DFT results

Formula, Symmetry, Case, Functional, Remark, Result, expt.
orthorhombic SnSi2O6, C222, -, MACE-MPA-0 (machine-learned potential), -, average volume per atom 16 Å³ per atom, -
rhombohedral NbV2MoS6, R3, -, PBEsol, -, calculated Eg 0.0 eV, -
monoclinic HfTa2Nb3C6, Cm, (100)-plane biaxial strain: +3%, PBEsol, -, average volume per atom 12 Å³ per atom, -
trigonal Sc2O3, P-3m1, [11-20] axis strained uniaxially by +1.2%, PBEsol, -, "strain energy 0.068 meV atom⁻¹; σ (uniaxial, tension positive) 0.302 GPa", -
monoclinic ordered In0.75Al0.25N, Pc, -, LDA, -, harmonic average of the effective mass of holes over crystal directions 0.292 m_e, -
orthorhombic Nb3Pt2Al7, Fmmm, -, PBE, doubtful: it includes the strain energy of another functional's geometry, formation enthalpy -0.3 eV per atom, -
tetragonal Ru2Co2Cu3Al7, P4mm, P = 12 GPa, LDA (VWN), -, "near-Fermi-level density of states (DOS, window half-width ≈ 0.4 eV) 0.382 states/eV per atom", -
tetragonal ordered Hf0.5Ti0.5O2, P4/nbm, starting from the P4/nbm structure, r2SCAN0, -, calculated Eg 5.8 eV, "Hf0.5Ti0.5O2 (orthorhombic, Pbcn): optical gap = 3.42 eV (film, as deposited, indirect allowed transition, XPS Hf:Ti 0.48:0.52, optical absorption)"
orthorhombic ordered Sn0.5Si0.5O2, Cmmm, (001)-plane biaxial strain: +1%, PBEsol, without LO-TO splitting, ω_max(Γ) 806 cm^-1, -
Ag6ZnTl, P4/mmm, -, PET-OMAD-S (machine-learned potential), -, average volume per atom 17 Å³ per atom, -
tetragonal RuNbN2, P4/mmm, P = 12 GPa, PBE, -, average volume per atom 10 Å³ per atom, -
cubic perovskite BaZrO3, -, [110] axis strained uniaxially by -1.6%, HSE06@PBE, -, calculated lowest direct band-gap energy E_dir 5.162 eV, "unstrained BaZrO3 (cubic perovskite, Pm-3m): smallest direct gap = 5.3 eV (Γ-Γ)"